DFT results

When P63/mmc Ti(0001) on P-6m2 WN(0001) is calculated with r2SCAN+rVV10, the work of separation per unit area is 7.32 J m-2, the minimum interfacial distance is 2.19 Å and the work function difference (Ti minus WN) is -2.30 eV.
When Fm-3m Pb(111) on I41/a ZrGeO4(112), fit 2 is calculated with r2SCAN+rVV10 (remark: this method failed a lab check: work of separation), the work of separation per unit area is 1.09 J m-2.
When the LiBr(110) (Fm3̄m)/TmNiSb(110) (F4̄3m) interface is calculated with r2SCAN+rVV10 with HSE06 band edges (remark: 4f levels left out), the valence band step from TmNiSb to LiBr is -4.22 eV and the conduction band step from TmNiSb to LiBr is 1.53 eV.
We ran r2SCAN+rVV10 with HSE06 band edges on R-3 TiNb3O6(10-11) on F-43m GaP(110) and found that its valence band step from GaP to TiNb₃O₆ is -0.136 eV and its conduction band step from GaP to TiNb₃O₆ is -1.00 eV.
We ran r2SCAN+rVV10 with HSE06 band edges on the Al(111) (Fm3̄m)/MoS₂(0001) (P6₃/mmc) interface (remark: this method failed a lab check: a barrier's change between two metals on one substrate) and found that its electron barrier height is 0.475 eV and its hole barrier height is 0.971 eV. When Al on MoS2 is measured, the Schottky barrier for electrons is 0.007 eV (approximate, three layers thick, transistor contact).
We ran r2SCAN+rVV10 with HSE06 band edges on the HfZrO₄(101) (P1̄) [baddeleyite (-101)]/BaO₂H₂(001) (P2₁/c) interface and found that its valence band step from BaO₂H₂ to HfZrO₄ is 0.224 eV and its conduction band step from BaO₂H₂ to HfZrO₄ is -0.887 eV.
When Fm-3m Al(100) on P4/nmm LiOH(001) is calculated with r2SCAN+rVV10, the minimum interfacial distance is 2.60 Å and the interface dipole is 0.558 eV.
We ran r²SCAN on Cu alloyed with F (T = 850 K) and found that its grain-boundary segregation free energy ΔG_seg is -0.871 eV, its grain boundary segregation energy for the lowest-energy site is -1.23 eV and its volume change per solute atom is 0.606 Å^3.
We ran r2SCAN+rVV10 on a HoMg(100) (Pm3̄m)/Ta₃N₅(110) (Cmcm) stack and found that its minimum interfacial distance is 2.19 Å and its interface dipole is -1.04 eV.
When the LiZnP(110) (F4̄3m)/SnO₂(100) (P4₂/mnm) interface is calculated with r2SCAN+rVV10 with HSE06 band edges, the valence band step from SnO₂ to LiZnP is 3.03 eV and the conduction band step from SnO₂ to LiZnP is 2.03 eV.
We ran r2SCAN+rVV10 on Im-3m K(110) on I41/a BaWO4(112) and found that its minimum interfacial distance is 2.60 Å and its interface dipole is 0.00564 eV.
When Pm-3m ErMg(100) on R-3m LaCuO2(01-12) is calculated with r2SCAN+rVV10, the minimum interfacial distance is 2.10 Å and the interface dipole is 1.06 eV.
When a Ba₃In₂O₆(001) (I4/mmm)/Ge(100) (Fd3̄m) stack is calculated with r2SCAN+rVV10, the minimum interfacial distance is 2.00 Å and the interface dipole is -2.88 eV.
When Cmcm ZrSi2(021) on Pm-3m CsAu(110) is calculated with r2SCAN+rVV10 (remark: this method failed a lab check: work of separation), the work of separation per unit area is 1.02 J m-2.
When Ba/SiGe(100) is calculated with r2SCAN with HSE06 band edges, the electron barrier height is 0.507 eV and the hole barrier height is 0.528 eV.
We ran r2SCAN+rVV10 on the Cu₂WS₄/WSe₂ vdW heterojunction and found that its interfacial binding energy (E_b) is 14.4 meV Å⁻², its interlayer distance is 3.35 Å and its interface dipole is 0.0485 eV.
We ran r2SCAN with HSE06 band edges on Au₃Nb on top of a-HfO₂ (remark: a learned potential made the glass; doubtful) and found that its hole barrier height is 3.27 eV.
We ran r2SCAN+rVV10 on Fm-3m Al(111) on P2/c InNbO4(110) (remark: this method failed a lab check: work of separation) and found that its work of separation per unit area is 1.47 J m-2.
When Be on top of a-ZrO₂ is calculated with r2SCAN with HSE06 band edges (remark: a learned potential made the glass; doubtful), the hole barrier height is 4.20 eV.
We ran r2SCAN+rVV10 on Fm-3m Al(100) on Pnma SrZrO3(010) and found that its minimum interfacial distance is 1.84 Å and its interface dipole is 1.82 eV.
We ran r2SCAN+rVV10 with HSE06 band edges on the SrMoO₄(001) (I4₁/a)/LaAlO₃(100) (Pm3̄m) interface and found that its valence band step from LaAlO₃ to SrMoO₄ is -1.90 eV and its conduction band step from LaAlO₃ to SrMoO₄ is -1.59 eV.
When Lu₃Zr on top of a-ZrO₂ is calculated with r²SCAN (remark: a learned potential made the glass), the separated-electrode WF is 3.17 eV and the work of separation W_sep without relaxation is 4.80 J m-2.
We ran r2SCAN+rVV10 on a SiSe₂(100) (Ibam)/MoS₂(0001) (P6₃/mmc) stack and found that its work of separation per unit area is 0.152 J m-2, its minimum interfacial distance is 3.36 Å and its interface dipole is -0.128 eV.
When an Ir(110) (Fm3̄m)/Cu(111) (Fm3̄m) stack, lattice match 4 is calculated with r2SCAN+rVV10, the work of separation per unit area is 4.21 J m-2, the minimum interfacial distance is 2.44 Å and the work function difference (Ir minus Cu) is 0.153 eV.
When the K₂SnCl₆(100) (Fm3̄m)/Al₂O₃(011̄2) (R3̄c) interface is calculated with r2SCAN+rVV10 with HSE06 band edges, the valence band step from Al₂O₃ to K₂SnCl₆ is -1.66 eV and the conduction band step from Al₂O₃ to K₂SnCl₆ is -6.16 eV.
We ran r2SCAN+rVV10 on Fm-3m PaAs(100) on I4/mmm BaO2(001) (remark: this method failed a lab check: work of separation) and found that its work of separation per unit area is 4.49 J m-2.
When the Ir(110) (Fm3̄m)/LiZnN(110) (F4̄3m) interface is calculated with r2SCAN+rVV10 with HSE06 band edges (remark: this method failed a lab check: a barrier's change between two metals on one substrate), the electron barrier height is 0.884 eV and the hole barrier height is 1.01 eV.
When a ZrGeO₄(001) (I4₁/a)/InSe(0001) (P6₃/mmc) stack is calculated with r2SCAN+rVV10, the work of separation per unit area is 0.285 J m-2, the minimum interfacial distance is 3.20 Å and the interface dipole is 0.00992 eV.
We ran r2SCAN+rVV10 on a HfN(100) (Fm3̄m)/Na(100) (Im3̄m) stack and found that its work of separation per unit area is 0.642 J m-2, its minimum interfacial distance is 2.60 Å and its work function difference (HfN minus Na) is -0.551 eV.
We ran r2SCAN+rVV10 with HSE06 band edges on Pm-3n V3Sn(110) on P63mc CdSe(11-20) (remark: this method failed a lab check: a barrier's change between two metals on one substrate) and found that its electron barrier height is -0.343 eV and its hole barrier height is 1.80 eV.
We ran r2SCAN+rVV10 on P4/mbm Hf3Si2(110) on Cmc21 BaZnF4(010) (remark: this method failed a lab check: work of separation) and found that its work of separation per unit area is 1.33 J m-2.
When R-3m Bi2Te2Se(0001) on C2/c BiVO4(010) is calculated with r2SCAN+rVV10 with HSE06 band edges, the valence band step from BiVO₄ to Bi₂Te₂Se is 2.24 eV and the conduction band step from BiVO₄ to Bi₂Te₂Se is -0.605 eV.